PBEsol gives Al3P2As (P63mc) a hole mass (harmonic mean over directions) of 0.351 m_e, a shear modulus (Hill average) of 42.03 GPa, a Young's modulus (Hill average) of 107.6 GPa, an elastic constant C11 of 143.9 GPa and an elastic constant C12 of 57.41 GPa.

LDA predicts that tetragonal LiNaS (P4/nmm) (remark: doubtful) has a hole mass (harmonic mean over directions) of 0.724 m_e.

MS0 gives rhombohedral BiCa₂O₆Ta (R-3) a hole mass (harmonic mean over directions) of 0.533 m_e.

r2SCAN predicts that rhombohedral CdO₆SiZn₃ (R3m) has a hole mass (harmonic mean over directions) of 0.731 m_e.

PBEsol predicts that tetragonal CsLiO (P4/nmm) (remark: doubtful) has a hole mass (harmonic mean over directions) of 1.936 m_e.

r2SCAN predicts that Sr2HfSe4 (Pbam) has a hole mass (harmonic mean over directions) of 0.501 m_e.

vdW-DF3-opt1 predicts that monoclinic scandium(III) phosphate (P2/c) has a hole mass (harmonic mean over directions) of 1.940 m_e.

r2SCAN gives orthorhombic HgLi₂Se₂SiTe₂ (Fmm2) (remark: doubtful) a hole mass (harmonic mean over directions) of 0.728 m_e.

optB88-vdW gives trigonal Al₅N₆Sc (P3m1) (remark: doubtful) a hole mass (harmonic mean over directions) of 1.389 m_e.

r2SCAN gives hexagonal AsBa₃Na₃Sb₂ (P-62m) a hole mass (harmonic mean over directions) of 0.309 m_e.

LDA gives trigonal Cd₃MgSe₃Te (P3m1) a hole mass (harmonic mean over directions) of 0.277 m_e.

PBEsol predicts that K3H3Br2ClI3 (P1) has a hole mass (harmonic mean over directions) of 0.721 m_e, a shear modulus (Hill average) of 2.60 GPa, a Young's modulus (Hill average) of 6.88 GPa, a highest zone-centre vibration of the computed cell of 1863 cm⁻¹, an energy of mixing from KHClI and KHBrI in the Pm structure of 0.073 meV/atom and a Poisson's ratio (Hill average) of 0.322.

LDA predicts that monoclinic AgGe₂H₆Na (Pm) has a hole mass (harmonic mean over directions) of 0.594 m_e.

PBEsol gives monoclinic CdS₂SeTeZn₃ (Cm) (remark: doubtful) a hole mass (harmonic mean over directions) of 0.256 m_e.

TASK gives tetragonal AcN₄PZn₂ (I-42m) a hole mass (harmonic mean over directions) of 0.758 m_e.

PBEsol gives monoclinic Al₂AsCd₄N₈P (Pm) (remark: doubtful) a hole mass (harmonic mean over directions) of 1.344 m_e.

PBEsol gives rhombohedral Cs₂HgP₂Rb₂ (R-3m) a hole mass (harmonic mean over directions) of 1.851 m_e, a shear modulus (Hill average) of 7.04 GPa, a Young's modulus (Hill average) of 18.21 GPa, an elastic constant C11 of 25.44 GPa and an elastic constant C12 of 10.72 GPa.

mBJ gives BeHgS2 (Pmc21) a hole mass (harmonic mean over directions) of 0.715 m_e.

PBEsol gives tetragonal AuCuGeS₄Zn (I-4) (remark: doubtful: the gap is so narrow that the bands may be inverted) a hole mass (harmonic mean over directions) of 0.154 m_e.

r2SCAN predicts that cubic aluminum orthoniobate (F-43m) (remark: doubtful) has a hole mass (harmonic mean over directions) of 2.350 m_e.

r2SCAN predicts that NaAgC2 (P4/mmm) has a hole mass (harmonic mean over directions) of 0.894 m_e.

HSE06 gives triclinic AgAuCd₂Ga₂Te₆ (P1) (remark: doubtful) a hole mass (harmonic mean over directions) of 0.135 m_e.

PBEsol gives monoclinic lithium triniobate (C2/c) a hole mass (harmonic mean over directions) of 1.919 m_e, a shear modulus (Hill average) of 56.27 GPa, a Young's modulus (Hill average) of 142.8 GPa, a highest zone-centre vibration of the computed cell of 876.7 cm⁻¹, a Poisson's ratio (Hill average) of 0.269 and a longitudinal speed of sound in a polycrystal of 5.958 km/s.

LDA gives tetragonal Al₃GaSb₄ (P-4m2) a hole mass (harmonic mean over directions) of 0.145 m_e.

AK13 predicts that monoclinic Cu₂O₆RbSc₃ (C2/m) (remark: doubtful) has a hole mass (harmonic mean over directions) of 2.358 m_e.

HSE06 gives rhombohedral GaInMg₃O₆ (R3m) (remark: doubtful) a hole mass (harmonic mean over directions) of 2.093 m_e.

PBEsol gives Mg4SSe2Te (Pmm2) (remark: doubtful) a hole mass (harmonic mean over directions) of 0.671 m_e.

LDA predicts that CaTlSbBr3Cl3 (P1) has a hole mass (harmonic mean over directions) of 1.513 m_e.

OFR2 gives CdMgZnS3 (Cc) a hole mass (harmonic mean over directions) of 0.471 m_e.

PBEsol gives triclinic Hg₂MgPbS₃Te (P1) (remark: doubtful) a hole mass (harmonic mean over directions) of 0.890 m_e.

PBEsol predicts that tetragonal BrCl₅Cs₂Ge (I4mm) (remark: doubtful) has a hole mass (harmonic mean over directions) of 1.384 m_e.

rVV10 gives rhombohedral HfI₆Na₂ (R-3) a hole mass (harmonic mean over directions) of 0.521 m_e, a shear modulus (Hill average) of 7.78 GPa, a Young's modulus (Hill average) of 19.84 GPa, an elastic constant C11 of 26.94 GPa and an elastic constant C12 of 10.13 GPa.